First-principles data

- NiCu5Al4 (space group Cm, No. 8): HSE (remark: doubtful: it includes the strain energy of another functional's geometry) enthalpy of formation -0.2 eV/atom
- Co5Ni (space group P-62m, No. 189): HSE (remark: doubtful: it includes the strain energy of another functional's geometry) enthalpy of formation 0.0 eV/atom